Calculated properties

## YSc2In2N5 (I4/mmm)
r2SCAN meta-GGA results
density: 6.269 g/cc
mean nearest-neighbour distance: 2.258 Å